First-principles data

K2LiIrF6 (space group Fm-3m)
functional: HSE06
theoretical least direct gap: 4.60 eV

SmScSb (space group I4/mmm)
functional: PBE
remark: 4f moments left out
net magnetic moment: 0.00 μB/atom

Y2Al2C3 (space group R-3m, #166)
functional: r2SCAN+D3
density: 4.61 g/cm³
energy above competing phases: -22 meV/atom
states at Fermi level: 0.046 per eV per atom

BaMo(BO3)2 (space group P-1, #2)
functional: r2SCAN+U
theoretical least direct gap: 1.65 eV